Q: What does r2SCAN+rVV10 give for a short-circuited Al(111)/wurtzite Al0.86Sc0.14N(0001)/Al(111) capacitor (8 cation monolayers (ML), ordered zigzag-chain arrangement of the rarer cation, fcc Al lattice-matched to the film by strain, ideal abrupt interfaces, one domain, at the tail-of-P interface) (remark: not checked against measurements; an electrode reconstructed)?
A: The surface density of contacts between the film's Sc and the electrode's Al is 6.6 per nm², the shortest Sc(film)–Al(electrode) distance is 3.14 Å and the interatomic distance averaged over Sc(film)···Al(electrode) contacts is 3.27 Å.